Calculated properties

At the DFT-r2SCAN level, an O atom (bonded to 1 In and 3 Zn; 3.91 Å from the defect) at interstitial H (charge -1; as H on metal; nearest metals Zn at 1.6 Å, In at 1.9 Å, Zn at 2.7 Å, Zn at 2.8 Å and Zn at 2.8 Å) in indium zinc oxide (amorphous, 1 In per 2 Zn) (remark: not checked against measurements; a learned potential made the glass; the structure isn't a minimum in HSE06; usually not the lowest form at this charge; without the cell's charged background, about 0.2 eV higher per unit of positive charge; with the core hole its sign may differ) shows a ΔE$_B$(O 1s, initial state) with respect to the pristine-film O average of 0.22 eV and an initial-state O 1s core-level shift (CLS) from the same atom's binding energy in the pristine structure of 0.00 eV.
At the transition-state theory on r2SCAN+rVV10 level, the reaction P-O + H2O → P-OH + H-O of one molecule with one P-O bond in borophosphosilicate glass with three B and two P to 14 Si (modelled as Si28B6P4O75) (at one 1.58 Å bond picked for a low transition state, with the attacked P bonded to 4 O, and the leaving O to 1 P and 1 Si at an angle of 131° to the bond) (remark: not checked against measurements; the glass is a bond-switching model; other bonds change too; may be several orders of magnitude too high; the highest of 3 saddles; the H passes by way of another atom; rough, as the saddle's unstable mode wasn't resolved; a higher saddle may lie on the way; no tunnelling or back reaction) shows a common logarithm of the rate per bond in s⁻¹ at sorption equilibrium with 1 bar of gas at 25 °C of -8.2.
At the DFT-r2SCAN level, a Zn atom (bonded to 4 O; 3.71 Å from the defect) at interstitial H (charge +1; as a hydroxyl; nearest metals Zn at 2.2 Å, Zn at 2.4 Å, Zn at 2.5 Å, Ga at 2.5 Å and In at 2.7 Å) in amorphous phase of In-Ga-Zn-O with 1:1:2 cation stoichiometry (remark: such values missed their lab check; a learned potential made the glass) shows a C_Q (e²qQ/h) of ⁶⁷Zn of 8.7 MHz and an EFG asymmetry parameter η of 0.74.
According to r2SCAN+rVV10, tetragonal (P42/nmc) ZrO$_2$:Sc with Sc at a cation-site fraction of 12.5% and compensating V_O at an O-site fraction of 3.12% (unstressed, disorder represented by a single Zr$_{28}$Sc$_4$O$_{62}$ quasirandom cell) (remark: not checked against measurements) has a computed VBM–CBM gap (counting any defect levels) of 4.45 eV.
At the harmonic transition-state theory on optB88-vdW//rev-vdW-DF2 level, the reaction TiCpCl3* + AlH(CH3)2* → TiCpCl2* + AlH(CH3)2Cl* on Al-terminated γ-TiAl(110) (remark: the same calculation in rev-vdW-DF2 missed its lab check on barriers; a bond is so stretched that an adsorbate may be little more than its pieces; DFT didn't follow the whole path) shows a log10 of the reverse reaction rate per site in s⁻¹ at unit coverages and 300 °C of 2.4.
According to TASK on r2SCAN geometries, heavily aluminum-doped 3C-SiC (F-43m, doping concentration 1.5×10²¹ cm⁻³, 3.12% Si-site substitution) (without spin-orbit coupling, periodic arrangement of neutral dopant atoms, undoped bulk r2SCAN cell dimensions) (remark: not checked against measurements) has a M$_{rms}$·V$_{cell}$ for dopant scattering of holes (q = 0.72 Å⁻¹, states 0.16 eV from E$_v$) of 30 eV Å³.
At the harmonic transition-state theory on RPBE//rev-vdW-DF2 level, the reaction CH3C(O)N* → CH2C(O)N* + H* on Cu(111) shows a log10(k$_f$/s⁻¹) at 200 °C of -9.4, a log10(k$_f$/s⁻¹) at 300 °C of -5.7, a log10(k$_f$/s⁻¹) at 400 °C of -3.1 and a log10 of the reverse reaction rate per site in s⁻¹ at unit coverages and 300 °C of 8.4.
At the DFT-r2SCAN level, an O atom (bonded to 1 In, 1 Ga and 1 Zn; 2.97 Å from the defect) at an O vacancy (charge 0; the missing O was bonded to 1 In, 1 Ga and 2 Zn; nearest metals Ga at 1.7 Å, Zn at 1.8 Å, Zn at 2.3 Å, In at 2.4 Å and Zn at 3.2 Å) in InGaZnO$_4$ in the amorphous state (remark: such values missed their lab check; a learned potential made the glass) shows an electric quadrupole coupling constant C_Q of the O-17 nucleus of 5.16 MHz and an EFG asymmetry parameter η of 0.20.
At the r2SCAN+rVV10 level, a free-standing ZrO$_2$ slab (parent phase: tetragonal P42/nmc, orientation: (110), cation layers: 6) (clean surfaces, (2×1) surface unit cell, relaxed under symmetry constraints, indices of the 3.6 × 3.6 × 5.2 Å bulk cell) (remark: not checked against measurements; keeps its phase only while its symmetry is held; the k-mesh can miss a band edge) shows an E$_{vac}$ − E$_{VBM}$ averaged over both surfaces of 7.97 eV, an average electron affinity (EA) of the top and bottom surfaces of 4.03 eV and a computed VBM–CBM gap (counting any surface states) of 3.94 eV.
According to RPBE//rev-vdW-DF2, breakdown of CCHC(C)CO already adsorbed on ruthenium (10-11) into CCHCC* and CO* has a forward barrier E$_a$,fwd, referenced to the adsorbed reactant of 0.52 eV.
At the LAK ΔSCF on r2SCAN geometries level, an In atom (neighbours O at 2.05, 2.06, 2.25 and 2.47 Å; H at 1.79 Å; nearest metal In at 3.05 Å; 1.79 Å from the defect) at an O vacancy holding two H (charge 0; as two H on metals; the missing O was bonded to 4 In; nearest metals In at 1.9 Å, In at 2.4 Å, In at 2.6 Å, In at 3.5 Å and In at 3.6 Å) in amorphous phase of In-Ga-Zn-O with 2:1:1 cation stoichiometry (remark: not checked against measurements; a learned potential made the glass; includes a lasting rearrangement of the glass) shows a core-electron binding energy shift ΔCEBE of In 3d from the In mean in the defect-free film of 0.64 eV.
According to RPBE//r2SCAN+rVV10, the reaction Si2H6(g) + Cl* → SiH3* + SiH3Cl(g) (exchange with a surface group; the two bonds swap partners) at a surface Ge atom next to Ge on Cl-covered Si(001)-2×1 (2.36 nm² cell) (remark: not checked against measurements; includes a rearrangement after desorption) has a max(E$_j$ − E$_i$) over all states i and later states j of the reaction path, including the desorbed state of 3.04 eV.
At the r2SCAN+rVV10 level, the band of the N-H stretch of hydrogen-bonded NH3 bonded to Ga (the 2nd highest in wavenumber of 3 such; 3 modes per cell) on GaN(0001) with NH$_2$ and NH$_3$ coadsorbed in a 3:1 ratio and occupying all top-layer Ga sites (cell covering 1.0 square nanometres) (remark: the slab has an unscreened polarization field) shows a d$_{avg}$ of the bonds involved in the stretching mode of 1.036 angstrom, a Cartesian spring constant between the bonded atoms along the internuclear axis of 33.4 eV/Å² and a H···N hydrogen-bond length of 2.04 angstrom.
At the PBE0-D3(BJ)//ωB97X-D3(BJ) level, the dissociative attachment process e + CFBrI → Br⁻ + CFI in the gas phase (remark: not checked against measurements) shows a thermochemical onset at 0 K of -0.97 eV.
According to ωB97M-V/SMD//B3LYP-D4, the first transition state in the aqueous cleavage of the Hf-N bond of Hf(NH2)3-NHHf(NH2)3 (a cluster model of a nitrogen-rich nitride of Hf) by HCl (3 further explicit waters, etchant at 1 mol/L, its parts already together, a path on which the metal first binds the new group; at this point: Hf-Cl forms) (remark: the vibrations don't confirm a saddle) has a WBI of the Hf–N bond to the leaving group of 0.49, a partial charge on the central Hf from IAO population analysis of 1.57 e, a leaving-nitrogen IAO charge of -0.95 e and a Wiberg bond order of the Hf–Cl bond being formed of 0.05.
At the DFT-r2SCAN level, the 96 O atoms in amorphous phase of In-Ga-Zn-O with 4:2:3 cation stoichiometry (quenched, defect-free, sample ID 5) (remark: not checked against measurements; a learned potential made the glass) shows an average initial-state O 1s binding energy shift of the 6 atoms coordinated by 3 In, relative to the average over all O atoms of -0.21 eV, an average initial-state O 1s binding energy shift of the 11 atoms bonded to 3 In and 1 Zn, relative to the average over all O atoms of -0.10 eV, an average initial-state O 1s binding energy shift of the 5 atoms coordinated by 4 In, relative to the average over all O atoms of 0.01 eV, an average initial-state O 1s binding energy shift of the 8 atoms bonded to 1 In and 2 Ga, relative to the average over all O atoms of 0.20 eV, a mean initial-state O 1s BE of the 5 atoms with a first shell of 1 In, 1 Ga and 1 Zn minus that of all O atoms of -0.28 eV and a mean initial-state O 1s BE of the 6 atoms with a first shell of 1 In, 1 Ga and 2 Zn minus that of all O atoms of 0.14 eV.
According to optB88-vdW//r2SCAN+rVV10, 1,3-diisopropylimidazol-2-ylidene adsorbed on bare TiN(100) (1.16 nm² cell) (remark: not checked against measurements; crowded by its periodic images) has a molecular E$_{ads}$, negative for exothermic adsorption of -1.80 eV.
At the BEEF-vdW on rev-vdW-DF2 geometries level, an ordered monolayer of the alkyne C12H5F17 (Ge-H* + R-C≡CH → Ge-CH=CHR*, R = 1H,1H,2H,2H-perfluorodecyl) on hydrogen-terminated germanium (100) 2×1 surface with one hydrogen atom on every dimer atom (2-molecule cell, 3.13 molecules/nm²) (remark: this kind of calculation missed its lab check; such changes were mostly too negative) shows a ΔWF upon coating (vacuum-level offset, band bending not included) of 0.86 eV.
At the PBEsol ΔSCF on HSE06 geometries level, an O atom (bonded to 2 Si at 1.61 to 1.62 Å with an angle of 135°; 3.0 Å from the defect's centre; 3.1 Å into the amorphous SiO2 from the interface) at an O vacancy with added 2 F (charge 0; 0.4 Å into the amorphous SiO2 from the interface) in a stack of SiO2 on Si(001) (model 2) (remark: atoms' shifts narrowly missed their lab check; one small model of the interface) shows an O 1s binding energy shift with respect to the same atom without the defect of 0.24 eV, an O 1s core-level shift in the initial-state approximation, with respect to the same atom in the absence of the defect of 0.09 eV and a ΔE$_B$^final(O 1s), screening term only, vs. the same atom without the defect of 0.15 eV.
According to DFT-r2SCAN, a defect pair of B on the Si site and B on the Si site (B$_{Si}$–B$_{Si}$) in 4H-SiC (lowest-energy configuration for each charge state) (remark: the pair may not be bound; not checked against measurements) has a lowest principal elastic dipole moment at charge -2 and E$_F$ = E$_v$ (positive sign: defect expands the lattice) of -20.2 eV, a second-largest principal value of the elastic dipole tensor P$_{ij}$ at q = -2 with the Fermi level at the valence band edge (positive sign for expansion) of -19.7 eV and a maximum eigenvalue of the elastic dipole tensor P$_{ij}$ for q = -2 and E$_F$ = E$_{VBM}$ (positive = expansive) of -11.0 eV.
According to rev-vdW-DF2//r2SCAN+rVV10, the reaction MoO2Cl2 → MoO2Cl* + Cl* at a full inhibitor layer of butylphosphonic acid (bound by BuPO3H2 → PC4H10O3* + ½ H2; 5.9 per nm²) on clean Mo(110) (cell footprint 1.54 nm²) (remark: not checked against measurements; from a constrained structure, not a true saddle; its electronic state is in doubt; the adsorbed precursor is ionized, so this holds only at about one per cell; the inhibitors move aside, over an unknown barrier) has an E$_{TS}$ − E$_{IS}$, with the adsorbed state as initial state (IS) of 5.88 eV.
According to harmonic transition-state theory on RPBE//rev-vdW-DF2, the reaction CNC* → CN* + C* on Co(0001) has a log10(k$_f$/s⁻¹) at 200 °C of 8.6, a log10(k$_f$/s⁻¹) at 300 °C of 9.5, a log10(k$_f$/s⁻¹) at 400 °C of 10.1 and a log10 of the reverse reaction rate per site in s⁻¹ at unit coverages and 300 °C of 4.5.
At the r2SCAN+rVV10 level, tetragonal (P42/nmc) HfO$_2$:Cr with Cr at a cation-site fraction of 12.5% and compensating V_O at an O-site fraction of 3.12% (unstressed, disorder represented by a single Hf$_{28}$Cr$_4$O$_{62}$ quasirandom cell) (remark: the tetragonal cell is distorted, and is tetragonal only on average) shows a mean q$_B$(Cr) of 1.86 e, a mean q$_B$(Hf) of 2.72 e and a mean q$_B$(O) of -1.35 e.
At the ωB97M-V//r2SCAN+rVV10 level, the etch step *Hf + *OH + HF(g) + NH3(g) → *Hf-F + H2O(g) + NH3(g) (HF turning OH into H2O, with NH3 as the proton's relay) on aminated monoclinic HfO$_2$(001) with bridging NH$_2$ at 3.8 per nm² and bridging OH at 3.8 per nm² (simulation cell with a 1.06 nm² cross-section parallel to the surface) (remark: not checked against measurements; the surface is metastable, as it has a lower form) shows a co-adsorption energy of both molecules before reaction (negative if bound) of -1.75 eV.
At the r2SCAN+rVV10 level, the etch step *NbOCl2 + *Cl → NbOCl3(g) (the Nb is an adatom, and takes Cl from the terrace) on Nb(110) with 4.9 Cl per nm² on its terrace (1.23 nm² cell) shows a r(Nb-Cl) at the TS, bond formed of 3.12 angstrom, a r‡(Nb-Cl), shorter of two cleaved bonds of 2.59 angstrom, a Nb–Cl distance at the saddle point, longer of two bonds broken by the reaction of 3.36 angstrom and a lower bound on the magnitude of the transition-state imaginary frequency of 39 1/cm.
According to r2SCAN+rVV10, NiAl (110) surface, bare before adsorption, with 17.3 × 10¹⁴ Br atoms/cm² adsorbed (simulation cell with a 0.92 nm² cross-section parallel to the surface) (remark: a rebuilt layer, which a real surface needn't reach; from a provisional projection) has an initial mean ICOHP of intact Al–Ni backbonds, surface Al later bonded to 1 added Br of -1.38 eV and an average Al-Ni back-bond ICOHP after surface modification (unbroken bonds, surface Al with 1 added Br) of -1.51 eV.
At the rev-vdW-DF2 level, the reaction Rh(acac)(CO)2* + H* → Rh(CO)2* + Hacac* on Rh(111) (Hacac: acetylacetone (enol), acac: acetylacetonate) (remark: the saddle is only one stage's, and another may be higher; DFT didn't follow the whole path) shows a length of the breaking Rh-O bond in the transition state of 3.22 angstrom, a r(O···H) of the newly forming bond in the transition structure of 0.98 angstrom, a modulus of the imaginary harmonic frequency of the transition structure on a rigid slab of 46 1/cm, a net Bader charge of the adsorbate at the transition state of -0.54 e and a ZPE correction to the forward barrier of 0.10 eV.
According to LC-ωPBE-D3(BJ)/SMD//B3LYP-D4, the aqueous cleavage of the Si-N bond of Si(OH)2-NH in the ring Si(OH)2NH(SiH2NH)3 (a cluster model of silicon nitride) by F⁻ (3 further explicit waters, etchant at 1 mol/L, associative path) (remark: this method missed its lab check) has a G$_{rel}$ of the reactant complex (RC) at 25 °C, with the infinitely separated reactants set to zero of 27.7 kJ mol⁻¹, a free energy of the Si–F bond-forming transition state TS1 relative to the isolated reactants at 25 °C of 45.1 kJ mol⁻¹, a relative Gibbs energy of intermediate 1 (adduct, 25 °C, separated reactants = 0) of 35.1 kJ mol⁻¹, a free energy of the hydrogen-transfer transition state TS2 with respect to the isolated reactants at 25 °C of 82.6 kJ mol⁻¹, a relative Gibbs energy of the adduct INT2 (25 °C, separated reactants as zero) of 81.6 kJ mol⁻¹ and a Gibbs free energy of the third intermediate (adduct) relative to the separated reactants at 25 °C of 77.0 kJ mol⁻¹.
At the ωB97M-V//ωB97X-D3(BJ) level, the gas-phase dissociative ionization e⁻ + GaMe2(SMe) → GaMe2⁺ + SMe + 2 e⁻ (remark: not checked against measurements) shows a thermochemical onset at 0 K of 9.44 eV.
According to DFT-r2SCAN, Al replacing Ru at the coincidence heterointerface of RuAl(110) and the Si-terminated (111) face of 3C-SiC (minimum-energy site, 1 antisite/1.64 nm², supercell matching 13:20 surface cells, rotation θ = 16.1°, ε(SiC) = 0.8%, -1.3%) (remark: an idealized interface, with no sites tried inside the SiC; the host has moments that may be an artifact) has a shortest Al-Al bond length at the antisite atom of 2.59 angstrom, a closest Al-Ru contact of the antisite atom of 2.62 angstrom, a closest Al-Si contact of the antisite atom of 2.70 angstrom, a closest Al-C contact of the antisite atom of 3.34 angstrom, an Al antisite Bader charge of 1.45 e and a Hirshfeld magnetic moment of the Al antisite of 0.00 Bohr magnetons.
At the PBE0-D3(BJ)//ωB97X-D3(BJ) level, the gas-phase dissociative electron attachment e⁻ + PCl2(NHtBu) → PCl2 + NHtBu⁻ (remark: not checked against measurements) shows a thermochemical onset at 0 K of 2.57 eV.
At the CCSD(T)//ωB97X-D3(BJ) level, the gas-phase dissociative electron attachment e⁻ + MePO3H2 → PO(OH)2⁻ + CH3 (parent molecule: methylphosphonic acid) (remark: not checked against measurements) shows a thermochemical onset at 0 K of 1.57 eV.